Computed values

intermetallic Pd3Cu(0001) slab (space group P63/mmc, no. 194), 11.1 Å thick layer by r²SCAN → mean distance to the nearest neighbour 2.678 Å, distance between the film's outermost nuclei 8.944 Å, shortest distance between two atoms 2.670 Å
Ca4PdAg (space group P4/mcc), Zn substituting for Pd, 1 in 4 by HSE → substitution energy 1.3 eV
Hf2Co6B (hafnium cobalt boride) (space group Fm-3m, no. 225), (111) slab, 4.3 Å thick layer by GGA-PBEsol → magnetic moment 0.5 μB/atom
scheelite-type scandium orthovanadate, substitutional Na on the Sc site, 1-in-4 replacement by OFR2 → net spin moment of the cell 0.002 μB, largest spin moment on one atom 0.004 μB
TiNbGe (titanium niobium germanide) (space group P-62m, no. 189), neutral V_Ge (6-fold site), 27-atom supercell, referenced to the pure elements by HSE (remark: doubtful: it includes the strain energy of another functional's geometry) → formation energy 2.3 eV
Sr3LaAg2Zn2 (space group Cm) by vdW-DF2 → density of states within about 0.4 eV of the Fermi level 0.846 states/eV per atom
Hf3ZrIr4Sb4 (space group P-42m) by vdW-DF3-opt2 → calculated band gap 0.0 eV
rutile NiF2 (space group P42/mnm), Cu substituting for Ni, 1 in 8 by r²SCAN → lattice constant a 4.629 Å, lattice constant c 3.087 Å, mean distance from the doped site to its 6 nearest neighbours 2.026 Å, change in volume per atom -0.042 %
In3Se4 (indium selenide) (space group Fd-3m, no. 227) by rMS-RPBEl → calculated band gap 0.0 eV [experiment: In3Se4 (phase not stated): optical gap 0.55 eV (approximate, self-doped n-type)]
In2Ga2STe5 (space group Cm) by SG4 → calculated gap between filled and empty levels 0.000 eV
ordered AgInTe0.5Se1.5 (space group C2, no. 5) by r²SCAN → mean distance from Te to its 4 nearest neighbours 2.784 Å, mean distance from Se to its 4 nearest neighbours 2.643 Å
La2AgP2O (space group C2/m), (110) surface, 12.1 Å film by LDA → electron affinity 2.8 eV
intermetallic Sc2Ir3Sn2 (space group R3m, no. 160), neutral V_Ir (site 3 of 3), 28-atom simulation cell by SOGGA → density of states within about 0.4 eV of the Fermi level 0.451 states/eV per atom
intermetallic SrY4Rh5(110) slab (space group P4/mmm, no. 123), 4.8 Å thick layer by r²SCAN (remark: doubtful) → density of states within about 0.2 eV of the Fermi level 0.508 states/eV per atom
MnCoFePt5Pd2Ni2 (space group Pm, no. 6) by GGA-PBEsol → magnetic moment 0.9 μB/atom
intermetallic Fe3PtPd2 (space group Pmmm, no. 47) by BEEF-vdW (remark: doubtful: it includes the strain energy of another functional's geometry) → formation energy -0.1 eV/atom
Mg5GaSn (space group P4/mmm), Zn substituting for Ga, 1 in 8 by HISS (remark: doubtful) → density of states within about 0.4 eV of the Fermi level 0.218 states/eV per atom
intermetallic RbLi2AcBi2(11-20) slab (space group P-3m1, no. 164), 7.3 Å thick layer by r²SCAN → electron affinity 2.7 eV
Sc4CNO2 (space group I4/mmm), (100) surface, 6.7 Å film by r²SCAN → density of states within about 0.2 eV of the Fermi level 0.210 states/eV per atom
intermetallic Sr2Pt3NiAl4 (space group P-4m2, no. 115), neutral V_Al (site 1 of 3), 30-atom simulation cell by r²SCAN → density of states within about 0.4 eV of the Fermi level 0.474 states/eV per atom
LaSbP2(010) slab (space group Cm, no. 8), 15.9 Å thick layer by HSE → electron affinity 4.3 eV
BaGa2Ge2 (barium gallium germanide) (space group I4/mmm, no. 139), (100) slab, 13.4 Å thick layer by HSE → calculated band gap 0.0 eV
GaAlSe3 (space group R3c), (11-20) surface, 6.4 Å film by HSE (remark: doubtful: the cells may differ in a second way, such as a distortion that only some of them made, so their differences needn't come from the stated change) → calculated smallest direct gap 1.666 eV
intermetallic UHg2(10-10) slab (space group P6/mmm, no. 191), 8.8 Å thick layer by r²SCAN → surface energy 1.0 J/m2
YNiAl4 (space group P21/m), neutral Y vacancy, 24-atom cell, from the pure elements by r²SCAN → formation energy 3.4 eV
MgPb2SSe2 (space group Imm2, no. 44) by GGA-PBEsol → electron effective mass 0.20 m_e
Cd2Zn3S5 (space group Cm) by HISS → calculated smallest direct gap 3.140 eV
wolframite-type MgWO4 (space group P2/c), Re substituting for Mg, 1 in 4 by r²SCAN → lattice constant a 4.662 Å, lattice constant b 5.676 Å, lattice constant c 4.979 Å, mean distance from the doped site to its 6 nearest neighbours 2.030 Å, change in volume per atom 0.481 %
Hf2TiCrN4 (hafnium titanium chromium nitride) (space group I-4m2, no. 119) by SevenNet-0 (machine-learned potential) → shear modulus (Hill average) 101.4 GPa, Young's modulus (Hill average) 271.9 GPa, elastic constant C11 482.9 GPa, elastic constant C12 192.9 GPa, elastic constant C13 163.3 GPa, elastic constant C33 542.8 GPa
C14N2H6SeS (space group P1, no. 1) by optB88-vdW (remark: doubtful: it includes the strain energy of another functional's geometry) → formation energy 0.0 eV/atom
CaZnP (space group C2/m), (110) surface, 3.7 Å film by HSE → calculated smallest direct gap 1.251 eV
Sc2InS4 (scandium indium sulfide) (space group I41/amd, no. 141), neutral V_In, 28-atom simulation cell by mBEEF → density of states within about 0.4 eV of the Fermi level 0.173 states/eV per atom